With DFT-HSE06, we obtain for Mg2CdZn3S3Se3 (P31m) (remark: doubtful: it includes the strain energy of another functional's geometry) an energy of mixing from MgZnSSe and CdZnSSe in the P3m1 structure of -1.265 meV/atom.